{"formula": "RhF₆ on H-precovered Rh(111) (9.9 H/nm²)", "case": "in-plane cell area 1.01 nm²", "xc": "rev-vdW-DF2", "d_min(F–Rh), adsorbate F to surface Rh [angstrom]": 2.08, "maximum Rh-F bond length within the adsorbate [angstrom]": 2.01}